Simulation summary

Formula	System	Functional	max. bond angle F-Ti-P [degrees]
gaseous TiF4(PH3)	name: tetrafluoro(phosphine)titanium	ωB97X-D3(BJ)	180